Computed values

crystal, space group, system, method, result
(010)-oriented BaSiN2 surface, Cmce, sites: 1, the study of adsorption in the RPA (on RPBE's orbitals and r2SCAN's structures), oxygen adsorption energy in the random phase approximation 1.00 eV; sulfur adsorption energy in the random phase approximation -0.79 eV; E_ads(O) − E_ads(S) (RPA) 1.79 eV
(001)-oriented Pd2BaSe4 surface, P21/m, -, "RPA, on RPBE's structures", oxygen adsorption energy in the random phase approximation 1.32 eV
(110)-oriented In3Rh4Hf surface, I4/mmm, sites: 1, "RPA, on RPBE's structures", oxygen adsorption energy in the random phase approximation -0.77 eV